Relaxed structures from a DFT study of an adlayer of IrCp on Ir(100)

They can include metastable forms and reference structures, such as a clean host or a free molecule. Learned potentials proposed many of the starting structures, and made any amorphous part.

A slab (C20H20Ir129), relaxed in rev-vdW-DF2 with the first 75 atoms held:
169
Lattice="13.643 0 0 0 13.643 0 0 0 27.5" pbc="T T F"
Ir 0 0 6
Ir 2.729 0 6
Ir 5.457 0 6
Ir 8.186 0 6
Ir 10.914 0 6
Ir 0 2.729 6
Ir 2.729 2.729 6
Ir 5.457 2.729 6
Ir 8.186 2.729 6
Ir 10.914 2.729 6
Ir 0 5.457 6
Ir 2.729 5.457 6
Ir 5.457 5.457 6
Ir 8.186 5.457 6
Ir 10.914 5.457 6
Ir 0 8.186 6
Ir 2.729 8.186 6
Ir 5.457 8.186 6
Ir 8.186 8.186 6
Ir 10.914 8.186 6
Ir 0 10.914 6
Ir 2.729 10.914 6
Ir 5.457 10.914 6
Ir 8.186 10.914 6
Ir 10.914 10.914 6
Ir 1.364 1.364 7.929
Ir 4.093 1.364 7.929
Ir 6.822 1.364 7.929
Ir 9.55 1.364 7.929
Ir 12.279 1.364 7.929
Ir 1.364 4.093 7.929
Ir 4.093 4.093 7.929
Ir 6.822 4.093 7.929
Ir 9.55 4.093 7.929
Ir 12.279 4.093 7.929
Ir 1.364 6.822 7.929
Ir 4.093 6.822 7.929
Ir 6.822 6.822 7.929
Ir 9.55 6.822 7.929
Ir 12.279 6.822 7.929
Ir 1.364 9.55 7.929
Ir 4.093 9.55 7.929
Ir 6.822 9.55 7.929
Ir 9.55 9.55 7.929
Ir 12.279 9.55 7.929
Ir 1.364 12.279 7.929
Ir 4.093 12.279 7.929
Ir 6.822 12.279 7.929
Ir 9.55 12.279 7.929
Ir 12.279 12.279 7.929
Ir 0 0 9.859
Ir 2.729 0 9.859
Ir 5.457 0 9.859
Ir 8.186 0 9.859
Ir 10.914 0 9.859
Ir 0 2.729 9.859
Ir 2.729 2.729 9.859
Ir 5.457 2.729 9.859
Ir 8.186 2.729 9.859
Ir 10.914 2.729 9.859
Ir 0 5.457 9.859
Ir 2.729 5.457 9.859
Ir 5.457 5.457 9.859
Ir 8.186 5.457 9.859
Ir 10.914 5.457 9.859
Ir 0 8.186 9.859
Ir 2.729 8.186 9.859
Ir 5.457 8.186 9.859
Ir 8.186 8.186 9.859
Ir 10.914 8.186 9.859
Ir 0 10.914 9.859
Ir 2.729 10.914 9.859
Ir 5.457 10.914 9.859
Ir 8.186 10.914 9.859
Ir 10.914 10.914 9.859
Ir 12.284 1.349 11.806
Ir 1.373 1.37 11.801
Ir 4.093 1.364 11.805
Ir 6.814 1.359 11.801
Ir 9.545 1.379 11.806
Ir 1.367 4.101 11.822
Ir 4.098 4.085 11.802
Ir 6.828 4.09 11.821
Ir 9.549 4.093 11.802
Ir 12.263 4.087 11.812
Ir 1.363 6.821 11.803
Ir 4.077 6.816 11.806
Ir 6.815 6.836 11.812
Ir 9.556 6.807 11.812
Ir 12.292 6.826 11.812
Ir 1.371 9.536 11.812
Ir 9.537 9.546 11.812
Ir 4.109 9.556 11.806
Ir 6.823 9.551 11.803
Ir 12.273 9.564 11.812
Ir 1.358 12.281 11.821
Ir 4.088 12.287 11.802
Ir 6.818 12.271 11.822
Ir 9.566 12.285 11.812
Ir 12.28 12.278 11.802
Ir 2.728 0.004 13.626
Ir 5.454 -0.001 13.627
Ir 8.19 0.004 13.618
Ir 2.732 2.729 13.627
Ir 5.458 2.725 13.626
Ir 13.639 2.725 13.618
Ir 5.453 5.461 13.618
Ir 10.915 8.186 13.618
Ir 2.733 10.911 13.618
Ir 0.008 0.012 13.67
Ir 10.913 0.01 13.678
Ir 8.178 2.716 13.67
Ir 10.916 2.718 13.677
Ir 2.738 5.453 13.676
Ir 8.181 5.47 13.672
Ir 10.92 5.459 13.68
Ir 13.629 5.453 13.672
Ir 2.74 8.188 13.677
Ir 5.447 8.184 13.678
Ir 8.191 8.177 13.675
Ir 13.638 8.194 13.675
Ir 0.005 10.901 13.671
Ir 5.448 10.919 13.676
Ir 8.2 10.919 13.671
Ir 10.909 10.912 13.68
Ir 9.544 4.07 15.434
Ir 1.379 6.813 15.433
Ir 6.807 9.559 15.433
Ir 12.29 12.302 15.435
H 0.875 13.205 17.143
H 12.2 0.968 17.218
H 9.74 1.759 17.208
H 7.363 3.063 17.155
C 8.343 3.525 17.242
H 1.944 4.549 17.21
H 13.055 5.522 17.239
H 0.266 10.575 17.244
H 8.758 10.887 17.229
H 6.215 11.82 17.207
C 13.519 12.785 17.234
C 9.605 2.836 17.258
C 10.65 3.827 17.328
C 8.606 4.931 17.304
C 1.662 5.597 17.263
H 7.857 5.716 17.259
C 0.322 6.112 17.292
C 2.565 6.719 17.283
H 3.65 6.664 17.261
H 6.067 7.428 17.327
C 0.391 7.54 17.328
C 1.773 7.922 17.321
H 8.673 8.189 17.304
H 13.182 8.215 17.308
C 6.435 8.45 17.324
H 2.156 8.939 17.32
C 7.812 8.852 17.326
C 5.625 9.641 17.286
H 4.54 9.681 17.268
C 7.859 10.282 17.288
C 6.512 10.776 17.262
C 13.195 11.392 17.296
C 11.203 12.584 17.339
C 12.288 13.529 17.262
H 11.718 3.625 17.351
C 10.025 5.122 17.354
H 10.538 6.081 17.373
H 11.216 10.328 17.377
C 11.77 11.263 17.358
H 10.144 12.829 17.369

A slab (C20H20Ir129), relaxed in rev-vdW-DF2 with the first 75 atoms held:
169
Lattice="13.643 0 0 0 13.643 0 0 0 27.5" pbc="T T F"
Ir 0 0 6
Ir 2.729 0 6
Ir 5.457 0 6
Ir 8.186 0 6
Ir 10.914 0 6
Ir 0 2.729 6
Ir 2.729 2.729 6
Ir 5.457 2.729 6
Ir 8.186 2.729 6
Ir 10.914 2.729 6
Ir 0 5.457 6
Ir 2.729 5.457 6
Ir 5.457 5.457 6
Ir 8.186 5.457 6
Ir 10.914 5.457 6
Ir 0 8.186 6
Ir 2.729 8.186 6
Ir 5.457 8.186 6
Ir 8.186 8.186 6
Ir 10.914 8.186 6
Ir 0 10.914 6
Ir 2.729 10.914 6
Ir 5.457 10.914 6
Ir 8.186 10.914 6
Ir 10.914 10.914 6
Ir 1.364 1.364 7.929
Ir 4.093 1.364 7.929
Ir 6.822 1.364 7.929
Ir 9.55 1.364 7.929
Ir 12.279 1.364 7.929
Ir 1.364 4.093 7.929
Ir 4.093 4.093 7.929
Ir 6.822 4.093 7.929
Ir 9.55 4.093 7.929
Ir 12.279 4.093 7.929
Ir 1.364 6.822 7.929
Ir 4.093 6.822 7.929
Ir 6.822 6.822 7.929
Ir 9.55 6.822 7.929
Ir 12.279 6.822 7.929
Ir 1.364 9.55 7.929
Ir 4.093 9.55 7.929
Ir 6.822 9.55 7.929
Ir 9.55 9.55 7.929
Ir 12.279 9.55 7.929
Ir 1.364 12.279 7.929
Ir 4.093 12.279 7.929
Ir 6.822 12.279 7.929
Ir 9.55 12.279 7.929
Ir 12.279 12.279 7.929
Ir 0 0 9.859
Ir 2.729 0 9.859
Ir 5.457 0 9.859
Ir 8.186 0 9.859
Ir 10.914 0 9.859
Ir 0 2.729 9.859
Ir 2.729 2.729 9.859
Ir 5.457 2.729 9.859
Ir 8.186 2.729 9.859
Ir 10.914 2.729 9.859
Ir 0 5.457 9.859
Ir 2.729 5.457 9.859
Ir 5.457 5.457 9.859
Ir 8.186 5.457 9.859
Ir 10.914 5.457 9.859
Ir 0 8.186 9.859
Ir 2.729 8.186 9.859
Ir 5.457 8.186 9.859
Ir 8.186 8.186 9.859
Ir 10.914 8.186 9.859
Ir 0 10.914 9.859
Ir 2.729 10.914 9.859
Ir 5.457 10.914 9.859
Ir 8.186 10.914 9.859
Ir 10.914 10.914 9.859
Ir 1.365 1.365 11.78
Ir 4.09 1.356 11.816
Ir 6.828 1.37 11.8
Ir 9.541 1.357 11.793
Ir 12.278 1.373 11.818
Ir 1.357 4.093 11.817
Ir 4.087 4.088 11.806
Ir 6.823 4.101 11.821
Ir 9.566 4.086 11.807
Ir 12.281 4.092 11.806
Ir 1.375 6.821 11.794
Ir 4.099 6.821 11.823
Ir 6.821 6.822 11.803
Ir 9.53 6.821 11.799
Ir 12.28 6.822 11.839
Ir 1.35 9.542 11.806
Ir 6.827 9.536 11.812
Ir 4.085 9.565 11.813
Ir 9.564 9.554 11.806
Ir 12.277 9.551 11.805
Ir 1.383 12.286 11.805
Ir 4.095 12.281 11.804
Ir 6.815 12.281 11.822
Ir 9.544 12.285 11.8
Ir 12.278 12.271 11.822
Ir 0.011 0.004 13.616
Ir 8.187 0.004 13.627
Ir 10.908 0.003 13.621
Ir 2.722 2.722 13.622
Ir 5.457 2.727 13.621
Ir 8.193 2.728 13.622
Ir 2.725 5.457 13.625
Ir 2.724 8.19 13.623
Ir 8.189 10.911 13.619
Ir 2.719 0.011 13.678
Ir 5.468 0.013 13.669
Ir 0.018 2.717 13.668
Ir 10.901 2.719 13.67
Ir 0.009 5.463 13.68
Ir 5.448 5.451 13.672
Ir 8.2 5.455 13.675
Ir 10.906 5.457 13.68
Ir 0.007 8.183 13.682
Ir 5.454 8.197 13.675
Ir 8.197 8.189 13.679
Ir 10.902 8.184 13.68
Ir 0.021 10.92 13.664
Ir 2.721 10.914 13.68
Ir 5.46 10.904 13.673
Ir 10.897 10.919 13.669
Ir 12.269 4.052 15.434
Ir 6.828 6.804 15.433
Ir 12.295 9.592 15.434
Ir 4.083 12.296 15.433
H 12.744 11.985 17.041
H 11.673 1.708 17.089
H 0.587 2.611 17.133
H 6.027 0.105 17.153
H 3.446 0.921 17.187
C 11.984 2.744 17.2
C 13.337 3.221 17.235
H 7.006 4.48 17.192
H 4.674 5.87 17.224
C 13.511 9.866 17.247
H 0.947 9.978 17.19
H 10.285 10.865 17.204
C 12.536 10.926 17.175
C 5.157 13.104 17.247
H 10.021 3.853 17.294
C 11.108 3.884 17.296
C 13.306 4.647 17.346
H 0.533 5.298 17.349
C 6.908 5.562 17.25
C 5.672 6.298 17.278
H 9.048 6.278 17.261
C 7.988 6.516 17.287
C 5.987 7.694 17.334
C 7.413 7.834 17.338
H 5.267 8.507 17.318
H 7.962 8.773 17.339
C 11.231 10.332 17.269
H 6.066 11.053 17.267
C 3.817 11.21 17.349
C 5.175 11.675 17.304
H 1.867 12.356 17.341
C 2.953 12.363 17.319
C 3.789 13.535 17.252
C 11.931 5.061 17.386
H 13.256 7.64 17.443
H 10.587 8.192 17.45
C 12.799 8.623 17.383
C 11.395 8.916 17.397
H 3.497 10.172 17.383
H 11.575 6.083 17.458

A slab (C25H25Ir130), relaxed in rev-vdW-DF2 with the first 75 atoms held:
180
Lattice="13.643 0 0 0 13.643 0 0 0 27.5" pbc="T T F"
Ir 0 0 6
Ir 2.729 0 6
Ir 5.457 0 6
Ir 8.186 0 6
Ir 10.914 0 6
Ir 0 2.729 6
Ir 2.729 2.729 6
Ir 5.457 2.729 6
Ir 8.186 2.729 6
Ir 10.914 2.729 6
Ir 0 5.457 6
Ir 2.729 5.457 6
Ir 5.457 5.457 6
Ir 8.186 5.457 6
Ir 10.914 5.457 6
Ir 0 8.186 6
Ir 2.729 8.186 6
Ir 5.457 8.186 6
Ir 8.186 8.186 6
Ir 10.914 8.186 6
Ir 0 10.914 6
Ir 2.729 10.914 6
Ir 5.457 10.914 6
Ir 8.186 10.914 6
Ir 10.914 10.914 6
Ir 1.364 1.364 7.929
Ir 4.093 1.364 7.929
Ir 6.822 1.364 7.929
Ir 9.55 1.364 7.929
Ir 12.279 1.364 7.929
Ir 1.364 4.093 7.929
Ir 4.093 4.093 7.929
Ir 6.822 4.093 7.929
Ir 9.55 4.093 7.929
Ir 12.279 4.093 7.929
Ir 1.364 6.822 7.929
Ir 4.093 6.822 7.929
Ir 6.822 6.822 7.929
Ir 9.55 6.822 7.929
Ir 12.279 6.822 7.929
Ir 1.364 9.55 7.929
Ir 4.093 9.55 7.929
Ir 6.822 9.55 7.929
Ir 9.55 9.55 7.929
Ir 12.279 9.55 7.929
Ir 1.364 12.279 7.929
Ir 4.093 12.279 7.929
Ir 6.822 12.279 7.929
Ir 9.55 12.279 7.929
Ir 12.279 12.279 7.929
Ir 0 0 9.859
Ir 2.729 0 9.859
Ir 5.457 0 9.859
Ir 8.186 0 9.859
Ir 10.914 0 9.859
Ir 0 2.729 9.859
Ir 2.729 2.729 9.859
Ir 5.457 2.729 9.859
Ir 8.186 2.729 9.859
Ir 10.914 2.729 9.859
Ir 0 5.457 9.859
Ir 2.729 5.457 9.859
Ir 5.457 5.457 9.859
Ir 8.186 5.457 9.859
Ir 10.914 5.457 9.859
Ir 0 8.186 9.859
Ir 2.729 8.186 9.859
Ir 5.457 8.186 9.859
Ir 8.186 8.186 9.859
Ir 10.914 8.186 9.859
Ir 0 10.914 9.859
Ir 2.729 10.914 9.859
Ir 5.457 10.914 9.859
Ir 8.186 10.914 9.859
Ir 10.914 10.914 9.859
Ir 9.554 1.35 11.812
Ir 1.365 1.362 11.799
Ir 4.08 1.36 11.809
Ir 6.818 1.38 11.812
Ir 12.296 1.367 11.811
Ir 1.369 4.078 11.808
Ir 4.108 4.098 11.808
Ir 6.823 4.093 11.799
Ir 9.536 4.088 11.81
Ir 12.278 4.104 11.808
Ir 1.347 6.819 11.81
Ir 4.09 6.837 11.808
Ir 6.826 6.808 11.809
Ir 9.562 6.829 11.81
Ir 12.278 6.819 11.798
Ir 6.805 9.546 11.812
Ir 12.285 9.533 11.812
Ir 1.375 9.553 11.809
Ir 4.091 9.551 11.799
Ir 9.545 9.564 11.811
Ir 1.359 12.293 11.812
Ir 4.101 12.265 11.81
Ir 6.837 12.283 11.812
Ir 9.55 12.28 11.8
Ir 12.266 12.274 11.812
Ir 5.458 0.001 13.617
Ir 10.916 2.728 13.614
Ir 2.728 5.457 13.612
Ir 8.184 8.186 13.617
Ir -0.001 10.913 13.617
Ir 8.182 0.01 13.675
Ir 10.924 0.005 13.673
Ir 13.639 -0.001 13.682
Ir 2.742 2.735 13.665
Ir 5.451 2.727 13.674
Ir 8.189 2.723 13.681
Ir 13.641 2.733 13.675
Ir 0.006 5.445 13.671
Ir 10.899 5.446 13.659
Ir 5.451 5.47 13.668
Ir 8.195 5.461 13.673
Ir 0.001 8.182 13.687
Ir 2.714 8.178 13.665
Ir 5.457 8.182 13.68
Ir 10.912 8.193 13.676
Ir 2.72 10.928 13.663
Ir 5.463 10.916 13.68
Ir 8.176 10.912 13.675
Ir 10.918 10.904 13.672
Ir 2.733 13.633 13.673
Ir 1.386 1.39 15.44
Ir 6.799 4.109 15.439
Ir 12.272 6.802 15.437
Ir 4.074 9.537 15.432
Ir 9.562 12.264 15.434
H 10.57 4.942 16.982
H 1.789 8.662 17.033
H 3.67 2.095 17.135
H 1.522 3.749 17.14
H 2.341 11.268 17.102
C 2.632 1.795 17.231
C 1.487 2.666 17.226
H 4.448 4.191 17.156
C 5.532 4.176 17.233
H 13.215 4.595 17.166
C 6.386 5.334 17.246
C 12.703 5.547 17.246
C 11.29 5.734 17.164
H 6.074 6.37 17.159
C 11.019 7.139 17.249
H 10.038 7.602 17.177
C 2.777 9.082 17.185
H 9.821 9.985 17.239
C 3.075 10.479 17.225
H 11.833 11.813 17.215
H 8.019 0.342 17.317
C 2.163 0.448 17.343
H 10.709 0.647 17.263
C 0.309 1.841 17.332
H 6.043 1.974 17.316
H 12.922 2.188 17.338
C 6.376 3.01 17.321
C 7.74 4.885 17.348
H 4.108 7.273 17.284
C 4.013 8.355 17.288
C 4.494 10.633 17.345
C 9.704 11.064 17.274
H 7.466 11.337 17.297
C 8.458 11.781 17.315
C 10.77 12.035 17.266
H 2.798 13.212 17.342
C 8.752 13.184 17.335
C 10.175 13.344 17.303
C 0.735 0.472 17.404
H 8.619 2.818 17.428
C 7.739 3.455 17.39
H 8.611 5.53 17.353
C 13.321 6.834 17.39
C 12.276 7.828 17.392
C 5.082 9.319 17.388
H 5.031 11.578 17.361
H 0.744 7.005 17.494
H 12.41 8.902 17.49
H 6.142 9.095 17.476
H 0.083 13.248 17.457

A slab (C25H25Ir130), relaxed in rev-vdW-DF2 with the first 75 atoms held:
180
Lattice="13.643 0 0 0 13.643 0 0 0 27.5" pbc="T T F"
Ir 0 0 6
Ir 2.729 0 6
Ir 5.457 0 6
Ir 8.186 0 6
Ir 10.914 0 6
Ir 0 2.729 6
Ir 2.729 2.729 6
Ir 5.457 2.729 6
Ir 8.186 2.729 6
Ir 10.914 2.729 6
Ir 0 5.457 6
Ir 2.729 5.457 6
Ir 5.457 5.457 6
Ir 8.186 5.457 6
Ir 10.914 5.457 6
Ir 0 8.186 6
Ir 2.729 8.186 6
Ir 5.457 8.186 6
Ir 8.186 8.186 6
Ir 10.914 8.186 6
Ir 0 10.914 6
Ir 2.729 10.914 6
Ir 5.457 10.914 6
Ir 8.186 10.914 6
Ir 10.914 10.914 6
Ir 1.364 1.364 7.929
Ir 4.093 1.364 7.929
Ir 6.822 1.364 7.929
Ir 9.55 1.364 7.929
Ir 12.279 1.364 7.929
Ir 1.364 4.093 7.929
Ir 4.093 4.093 7.929
Ir 6.822 4.093 7.929
Ir 9.55 4.093 7.929
Ir 12.279 4.093 7.929
Ir 1.364 6.822 7.929
Ir 4.093 6.822 7.929
Ir 6.822 6.822 7.929
Ir 9.55 6.822 7.929
Ir 12.279 6.822 7.929
Ir 1.364 9.55 7.929
Ir 4.093 9.55 7.929
Ir 6.822 9.55 7.929
Ir 9.55 9.55 7.929
Ir 12.279 9.55 7.929
Ir 1.364 12.279 7.929
Ir 4.093 12.279 7.929
Ir 6.822 12.279 7.929
Ir 9.55 12.279 7.929
Ir 12.279 12.279 7.929
Ir 0 0 9.859
Ir 2.729 0 9.859
Ir 5.457 0 9.859
Ir 8.186 0 9.859
Ir 10.914 0 9.859
Ir 0 2.729 9.859
Ir 2.729 2.729 9.859
Ir 5.457 2.729 9.859
Ir 8.186 2.729 9.859
Ir 10.914 2.729 9.859
Ir 0 5.457 9.859
Ir 2.729 5.457 9.859
Ir 5.457 5.457 9.859
Ir 8.186 5.457 9.859
Ir 10.914 5.457 9.859
Ir 0 8.186 9.859
Ir 2.729 8.186 9.859
Ir 5.457 8.186 9.859
Ir 8.186 8.186 9.859
Ir 10.914 8.186 9.859
Ir 0 10.914 9.859
Ir 2.729 10.914 9.859
Ir 5.457 10.914 9.859
Ir 8.186 10.914 9.859
Ir 10.914 10.914 9.859
Ir 1.362 1.353 11.808
Ir 4.096 1.381 11.808
Ir 6.837 1.359 11.807
Ir 9.552 1.364 11.798
Ir 12.264 1.37 11.811
Ir 1.381 4.089 11.812
Ir 4.094 4.095 11.799
Ir 6.81 4.096 11.809
Ir 9.547 4.077 11.812
Ir 12.284 4.107 11.812
Ir 1.35 6.827 11.812
Ir 4.086 6.807 11.811
Ir 6.829 6.835 11.81
Ir 9.564 6.818 11.812
Ir 12.278 6.821 11.801
Ir 4.105 9.546 11.809
Ir 6.82 9.549 11.798
Ir 12.274 9.536 11.812
Ir 1.37 9.568 11.813
Ir 9.533 9.554 11.813
Ir 1.363 12.281 11.798
Ir 4.076 12.281 11.809
Ir 6.818 12.264 11.808
Ir 9.555 12.292 11.81
Ir 12.291 12.27 11.809
Ir 5.457 0.001 13.611
Ir 0.001 2.729 13.615
Ir 8.186 5.457 13.616
Ir 2.728 8.188 13.616
Ir 10.913 10.915 13.617
Ir 2.735 0.013 13.668
Ir 13.628 0.01 13.658
Ir 2.728 2.725 13.679
Ir 5.47 2.722 13.667
Ir 8.181 2.731 13.673
Ir 10.917 2.733 13.681
Ir 10.909 5.448 13.673
Ir 0.009 5.453 13.674
Ir 2.723 5.459 13.68
Ir 5.463 5.469 13.668
Ir 0.003 8.195 13.674
Ir 5.45 8.173 13.666
Ir 8.189 8.184 13.682
Ir 10.903 8.19 13.674
Ir 2.73 10.918 13.686
Ir 5.442 10.923 13.663
Ir 8.185 10.918 13.679
Ir 13.641 10.909 13.677
Ir 8.18 13.631 13.667
Ir 10.923 13.64 13.674
Ir 9.525 1.348 15.441
Ir 4.112 4.075 15.438
Ir 12.29 6.831 15.434
Ir 6.799 9.569 15.435
Ir 1.367 12.301 15.436
H 13.263 0.465 16.994
H 4.505 10.434 17.029
H 2.247 0.926 17.091
H 7.163 1.247 17.141
H 6.391 3.304 17.12
C 9.112 0.126 17.249
C 8.246 1.274 17.226
C 5.377 3.673 17.226
H 5.688 5.885 17.199
H 0.91 7.139 17.25
H 5.122 7.842 17.187
C 5.504 10.041 17.183
H 12.845 11.435 17.247
H 6.795 11.883 17.216
H 8.811 12.729 17.166
C 0.376 13.349 17.17
C 1.782 13.597 17.21
H 4.15 1.791 17.268
C 9.076 2.45 17.317
C 4.182 2.877 17.285
H 8.733 3.481 17.307
H 13.275 4.736 17.266
C 4.998 5.051 17.275
H 10.608 5.21 17.286
C 12.801 5.714 17.302
C 11.39 5.964 17.32
C 13.479 6.983 17.281
C 11.187 7.381 17.306
H 10.226 7.887 17.27
C 12.475 8.018 17.284
C 5.837 8.654 17.266
H 12.659 9.088 17.254
C 6.723 10.8 17.258
C 0.166 11.937 17.287
C 10.461 0.59 17.358
C 10.443 2.02 17.397
H 11.315 2.668 17.44
H 2.01 3.497 17.418
C 3.058 3.779 17.366
C 3.572 5.121 17.358
H 2.978 6.031 17.372
H 7.819 7.608 17.431
C 7.259 8.538 17.384
C 7.815 9.865 17.382
C 1.453 11.303 17.408
H 3.531 12.21 17.438
C 2.456 12.338 17.361
H 11.337 13.596 17.375
H 8.87 10.116 17.456
H 1.633 10.236 17.519

A slab (C25H25Ir130), relaxed in rev-vdW-DF2 with the first 75 atoms held:
180
Lattice="13.643 0 0 0 13.643 0 0 0 27.5" pbc="T T F"
Ir 0 0 6
Ir 2.729 0 6
Ir 5.457 0 6
Ir 8.186 0 6
Ir 10.914 0 6
Ir 0 2.729 6
Ir 2.729 2.729 6
Ir 5.457 2.729 6
Ir 8.186 2.729 6
Ir 10.914 2.729 6
Ir 0 5.457 6
Ir 2.729 5.457 6
Ir 5.457 5.457 6
Ir 8.186 5.457 6
Ir 10.914 5.457 6
Ir 0 8.186 6
Ir 2.729 8.186 6
Ir 5.457 8.186 6
Ir 8.186 8.186 6
Ir 10.914 8.186 6
Ir 0 10.914 6
Ir 2.729 10.914 6
Ir 5.457 10.914 6
Ir 8.186 10.914 6
Ir 10.914 10.914 6
Ir 1.364 1.364 7.929
Ir 4.093 1.364 7.929
Ir 6.822 1.364 7.929
Ir 9.55 1.364 7.929
Ir 12.279 1.364 7.929
Ir 1.364 4.093 7.929
Ir 4.093 4.093 7.929
Ir 6.822 4.093 7.929
Ir 9.55 4.093 7.929
Ir 12.279 4.093 7.929
Ir 1.364 6.822 7.929
Ir 4.093 6.822 7.929
Ir 6.822 6.822 7.929
Ir 9.55 6.822 7.929
Ir 12.279 6.822 7.929
Ir 1.364 9.55 7.929
Ir 4.093 9.55 7.929
Ir 6.822 9.55 7.929
Ir 9.55 9.55 7.929
Ir 12.279 9.55 7.929
Ir 1.364 12.279 7.929
Ir 4.093 12.279 7.929
Ir 6.822 12.279 7.929
Ir 9.55 12.279 7.929
Ir 12.279 12.279 7.929
Ir 0 0 9.859
Ir 2.729 0 9.859
Ir 5.457 0 9.859
Ir 8.186 0 9.859
Ir 10.914 0 9.859
Ir 0 2.729 9.859
Ir 2.729 2.729 9.859
Ir 5.457 2.729 9.859
Ir 8.186 2.729 9.859
Ir 10.914 2.729 9.859
Ir 0 5.457 9.859
Ir 2.729 5.457 9.859
Ir 5.457 5.457 9.859
Ir 8.186 5.457 9.859
Ir 10.914 5.457 9.859
Ir 0 8.186 9.859
Ir 2.729 8.186 9.859
Ir 5.457 8.186 9.859
Ir 8.186 8.186 9.859
Ir 10.914 8.186 9.859
Ir 0 10.914 9.859
Ir 2.729 10.914 9.859
Ir 5.457 10.914 9.859
Ir 8.186 10.914 9.859
Ir 10.914 10.914 9.859
Ir 1.359 1.35 11.81
Ir 4.101 1.377 11.81
Ir 6.836 1.359 11.812
Ir 9.551 1.365 11.801
Ir 12.265 1.368 11.812
Ir 1.376 4.091 11.808
Ir 4.091 4.091 11.799
Ir 6.804 4.098 11.813
Ir 9.545 4.079 11.812
Ir 12.281 4.109 11.812
Ir 1.349 6.826 11.807
Ir 4.09 6.805 11.809
Ir 6.825 6.833 11.809
Ir 9.565 6.816 11.811
Ir 12.277 6.822 11.799
Ir 4.109 9.548 11.808
Ir 6.823 9.548 11.798
Ir 12.275 9.538 11.81
Ir 1.369 9.566 11.808
Ir 9.537 9.558 11.81
Ir 1.365 12.28 11.799
Ir 4.08 12.283 11.81
Ir 6.816 12.261 11.813
Ir 9.554 12.294 11.812
Ir 12.295 12.275 11.813
Ir 0 2.729 13.615
Ir 8.184 5.457 13.616
Ir 2.729 8.186 13.611
Ir 10.916 10.915 13.617
Ir 5.457 13.641 13.616
Ir 2.734 0.011 13.67
Ir 13.639 0.002 13.681
Ir 2.719 2.714 13.661
Ir 5.463 2.726 13.678
Ir 8.176 2.733 13.673
Ir 10.92 2.738 13.672
Ir 0.005 5.454 13.674
Ir 2.716 5.465 13.668
Ir 5.455 5.46 13.684
Ir 10.912 5.452 13.681
Ir 0.006 8.199 13.666
Ir 5.449 8.172 13.665
Ir 8.2 8.178 13.661
Ir 10.905 8.19 13.673
Ir -0.001 10.909 13.676
Ir 2.742 10.908 13.666
Ir 5.454 10.913 13.682
Ir 8.188 10.92 13.679
Ir 8.183 13.634 13.676
Ir 10.924 13.64 13.675
Ir 9.536 1.369 15.434
Ir 4.072 4.098 15.436
Ir 12.304 6.841 15.439
Ir 6.813 9.53 15.434
Ir 1.382 12.258 15.438
H 5.922 7.252 17.047
H 2.304 2.35 17.052
H 1.826 4.981 17.128
H 1.015 6.981 17.147
H 8.539 7.756 17.063
H 12.986 9.121 17.148
H 3.658 11.469 17.106
C 3.06 3.116 17.201
H 8.84 3.581 17.232
C 2.803 4.52 17.229
C 13.575 6.94 17.228
C 12.696 8.079 17.237
C 6.363 8.232 17.191
C 7.765 8.504 17.205
H 1.42 9.927 17.189
C 1.448 11.011 17.248
C 2.637 11.82 17.22
H 11.441 0.049 17.295
C 9.199 0.223 17.304
H 2.924 0.392 17.279
C 10.558 0.681 17.322
H 7.255 1.37 17.251
C 8.341 1.38 17.28
H 4.986 1.959 17.26
C 10.549 2.112 17.307
C 9.182 2.55 17.279
H 11.425 2.753 17.264
C 4.475 2.918 17.296
H 13.113 4.728 17.326
C 4.058 5.206 17.35
C 12.758 5.756 17.326
C 11.352 7.6 17.345
H 10.469 8.228 17.348
C 5.662 9.479 17.315
H 4.582 9.592 17.339
C 7.947 9.919 17.328
H 8.903 10.438 17.327
C 0.316 11.9 17.35
H 8.874 12.83 17.284
C 2.244 13.192 17.312
H 0.216 0.509 17.428
C 5.102 4.211 17.391
H 10.523 5.512 17.441
C 11.386 6.171 17.397
H 4.177 6.283 17.41
C 6.646 10.531 17.399
H 12.913 11.606 17.381
C 0.816 13.247 17.387
H 6.169 4.399 17.481
H 6.444 11.595 17.5
